1. TiNi3Zn2 in P-3m1: DFT-HSE06 E_f -0.3 eV/atom